SnGe3O8 (C2), Sb substituting for Ge (site 2 of 2), 1 in 6 by PBEsol+D3(BJ) → total spin moment ms of the cell 0.995 μ_B, maximum local spin moment 0.208 μ_B
FeIr7 (I4/mmm, #139), Ru_{Fe} defect, substitution level 1/4 by r²SCAN (remark: doubtful) → total spin moment ms of the cell 4.234 μ_B
Cu2NiPt (I4/mmm, #139), neutral Ni_{Cu} defect, 32 atoms per supercell by PBEsol (remark: doubtful) → total spin moment ms of the cell 2.617 μ_B
alpha-quartz germanium dioxide, Ir_{Ge} defect, substitution level 1/9 by r²SCAN → total spin moment ms of the cell 1 μ_B, maximum local spin moment 0.469 μ_B
As2BaNi2O8 (R-3, #148), Ir_{As} defect, substitution level 1/8 by r2SCAN+rVV10 → total spin moment ms of the cell 16 μ_B, maximum local spin moment 1.696 μ_B
stannite-type copper cobalt tin selenide, Ge_{Sn} defect, substitution level 1/4 by r2SCAN+rVV10 → total spin moment ms of the cell 0.000 μ_B, maximum local spin moment 2.296 μ_B
AlGa7SSe7 (P3m1, #156), Ge_{Ga} defect (site 4 of 7), substitution level 1/21 by r2SCAN+D3(BJ) (remark: doubtful) → total spin moment ms of the cell 0.250 μ_B, maximum local spin moment 0.043 μ_B
PdSrTe3Zr (P21/m, #11), Fe_{Pd} defect, substitution level 1/4 by GAM (remark: doubtful: the moment doesn't fit the electron count, so bands are partly filled on this k-mesh) → total spin moment ms of the cell 2.222 μ_B, maximum local spin moment 2.932 μ_B
Al6C3N2 (R-3m, #166), vanadium on the Al site (next to 1 N), substitution level 1/24 by N12 (remark: doubtful: the cell isn't fully relaxed) → total spin moment ms of the cell 1.3 μ_B, maximum local spin moment 1.320 μ_B
Si6Sn (C2/m, #12), neutral V_{Sn} defect, 42 atoms per supercell by TASK → total spin moment ms of the cell 2 μ_B, maximum local spin moment 0.275 μ_B
MnO6Sr2Zr (Fm-3m, #225), S_{O} defect, substitution level 1/24 by r2SCAN+rVV10 (remark: not the ground state) → total spin moment ms of the cell 12 μ_B, maximum local spin moment 2.590 μ_B
beta-gallium(III) selenide, Ni_{Ga} defect (site 2 of 2), 8.33% Ni-doped by r²SCAN → total spin moment ms of the cell 3 μ_B, maximum local spin moment 1.424 μ_B
Ni7Sn (Fm-3m, #225), neutral V_{Ni} defect (next to 12 Ni), 32 atoms per supercell by HISS → total spin moment ms of the cell 22.2 μ_B, maximum local spin moment 0.986 μ_B
scheelite-type barium molybdate (I41/a, #88), Ag_{Mo} defect, substitution level 1/4 by optB88-vdW+U → total spin moment ms of the cell 3 μ_B, maximum local spin moment 0.561 μ_B
In5GaTeSe5 (P3m1), neutral In vacancy (site 1 of 5), 36-atom cell by r2SCAN+rVV10 (remark: doubtful: the moment doesn't fit the electron count, so bands are partly filled on this k-mesh) → total spin moment ms of the cell 0.750 μ_B, maximum local spin moment 0.103 μ_B
fergusonite gadolinium tantalate (C2/c, #15), F_{O} defect (4-fold site), 6.25% F-doped by r²SCAN (remark: doubtful: the run may have ended in a false, metastable or unconverged electronic or spin state) → total spin moment ms of the cell 27 μ_B
Fr2NaRhF6 (Fm-3m), Ca substituting for Na, 1 in 4 by r²SCAN → total spin moment ms of the cell 1 μ_B, maximum local spin moment 0.268 μ_B
Ga8S2Se5Te (P1, #1), Cd_{Ga} defect (site 6 of 8), substitution level 1/16 by HSE12s (remark: doubtful) → total spin moment ms of the cell 0.500 μ_B, maximum local spin moment 0.072 μ_B
Al6AsP3Sb2 (P3m1, #156), Ge_{Al} defect (site 4 of 6), substitution level 1/18 by r²SCAN (remark: doubtful) → total spin moment ms of the cell 0.334 μ_B, maximum local spin moment 0.038 μ_B
Li2FeBr4 (Cmmm), Cr substituting for Fe, 1 in 4 by r2SCAN+rVV10 → total spin moment ms of the cell 16 μ_B, maximum local spin moment 3.710 μ_B
Al3AsGaSb3 (R3m, #160), neutral Al_{As} defect, 32 atoms per supercell by PBEsol (remark: doubtful: the moment doesn't fit the electron count, so bands are partly filled on this k-mesh) → total spin moment ms of the cell 0.887 μ_B, maximum local spin moment 0.053 μ_B
Co2IrW (Ama2, #40), Mn_{Co} defect (next to 6 Co, 2 Ir and 4 W), substitution level 1/16 by HSE06 (remark: doubtful) → total spin moment ms of the cell 20.45 μ_B
Al7InN8 (Cm, #8), neutral V_{Al} defect (site 3 of 5), 32 atoms per supercell by PBEsol → total spin moment ms of the cell 1.008 μ_B, maximum local spin moment 0.470 μ_B
Al3Ga2N5 (R3m, #160), neutral V_{Ga} defect (site 1 of 2), 40 atoms per supercell by N12 → total spin moment ms of the cell 3.001 μ_B, maximum local spin moment 0.542 μ_B
VNbO4 (Pmma), Co substituting for V, 1 in 4 by r²SCAN → total spin moment ms of the cell 8 μ_B, maximum local spin moment 2.545 μ_B
FeSi-type ruthenium monosilicide (P213, #198), Mn_{Si} defect, substitution level 1/16 by PBEsol → total spin moment ms of the cell 2.983 μ_B, maximum local spin moment 2.670 μ_B
GeHfO8Ti2 (Cm, #8), Bi_{Ti} defect (5-fold site), substitution level 1/6 by r²SCAN → total spin moment ms of the cell 1 μ_B, maximum local spin moment 0.216 μ_B
r-BN (R3m), O substituting for N, 1 in 32 by HSE06 (remark: doubtful) → total spin moment ms of the cell 0.250 μ_B, maximum local spin moment 0.015 μ_B
Pb3O4 (red lead) (Pbam, #55), vanadium on the Pb site (site 1 of 2), substitution level 1/12 by PBEsol (remark: doubtful) → total spin moment ms of the cell 0.500 μ_B, maximum local spin moment 0.154 μ_B
AlLaO8Ta2 (Cm, #8), neutral Al_{Ta} defect (site 2 of 2), 24 atoms per supercell by r²SCAN (remark: doubtful) → total spin moment ms of the cell 2 μ_B, maximum local spin moment 1.152 μ_B
perovskite lanthanum scandate, Cd_{Sc} defect, substitution level 1/8 by r2SCAN+rVV10 → total spin moment ms of the cell 1 μ_B, maximum local spin moment 0.167 μ_B
MoPt2Se8V (P2, #3), neutral v_{Pt} defect (site 1 of 2), 24 atoms per supercell by rVV10 → total spin moment ms of the cell 0.000 μ_B, maximum local spin moment 0.000 μ_B